At the one-shot HSE06 on r²SCAN+rVV10 orbitals and geometries level, a slab model of the antipolar orthorhombic Pbca HfO₂ (011) surface (free-standing, 12 cation layers) (indexed on a 10.0 × 5.2 × 5.0 Å cell, bare) (remark: not checked against measurements; the k-mesh can miss a band edge) shows an ionisation energy (mean of both faces) of 7.46 eV, an electron affinity (mean of both faces) of 1.67 eV and a theoretical band gap (counting any surface states) of 5.8 eV.